compound & symmetry & theory & result \\
\hline
CdCsPO$_{4}$ & P2$_{1}$ & DFT-r2SCAN & avg. Bader vol. (Cs) 35.8 Å^3; avg. Bader vol. (Cd) 17.2 Å^3; avg. Bader vol. (P) 2.9 Å^3; avg. Bader vol. (O) 16.9 Å^3 \\
PdFeTi$_{2}$ & P4/mmm & DFT-r2SCAN & avg. Bader vol. (Ti) 10.4 Å^3; avg. Bader vol. (Fe) 16.9 Å^3; avg. Bader vol. (Pd) 20.7 Å^3 \\
Al$_{11}$Zr$_{4}$Ge & Pmmm & DFT-r2SCAN & avg. Bader vol. (Zr) 16.3 Å^3; avg. Bader vol. (Al) 17.0 Å^3; avg. Bader vol. (Ge) 23.0 Å^3 \\
Na$_{2}$Zn(SeO$_{4}$)$_{2}$·2H$_{2}$O & P$\bar{1}$ & DFT-r2SCAN & avg. Bader vol. (Na) 8.6 Å^3; avg. Bader vol. (Zn) 8.8 Å^3; avg. Bader vol. (H) 1.5 Å^3; avg. Bader vol. (Se) 8.2 Å^3; avg. Bader vol. (O) 15.6 Å^3 \\